First-principles data

Task: estimate the PBE+D3(BJ) result for ordered W0.5Mo0.5Se0.25Te1.75 (Pm) ((001)-plane biaxial strain: +2%).
Answer: longest distance from Mo to its first shell of neighbours 2.903 Å and strain normal to the (001) plane -2.349 %